First-principles data

OH-terminated amorphous SiO₂ (4.1 OH nm⁻²), reaction (O)2Al(OiPr)* + H2O → (O)2Al(OH)* + iPrOH (co-reactant's ligand exchange; following O-H* + AlMe2(OiPr) → O-AlMe(OiPr)* + CH4 and then O-H* + O-AlMe(OiPr)* → (O)2Al(OiPr)* + CH4; the grafted Al is bonded to two O, one OH and one Si of the surface), A_cell = 1.45 nm² / HSE06-D3(BJ)//r2SCAN+rVV10 (remark: r2SCAN+rVV10 missed its lab check on barriers; one patch of a glass that a learned potential made) / reaction barrier with respect to the adsorbed initial state: 0.37 eV / relative energy of the TS (separated reactants = 0): -0.83 eV / reverse energy barrier from the product state before desorption: 0.66 eV / overall activation energy (maximum energy increase from any state to any later state, including desorption): 1.81 eV
otherwise hydrogen-terminated Si(001) 2x1 surface, reaction SiH2Br2(g) → SiH2Br* + Br* (dissociative adsorption) at neighbouring atoms of two dimers in one row (bare Si and bare Si), in-plane supercell area 2.36 nm² / rev-vdW-DF2//r2SCAN+rVV10 (remark: r2SCAN+rVV10 missed its lab check on barriers; a barrierless path may exist) / energy barrier measured from the adsorbed state: 0.01 eV / saddle-point energy relative to the separated reactants: -0.63 eV / E_a,rev: 2.02 eV / energetic span of the reaction path (largest rise from any state to a later one): 0.01 eV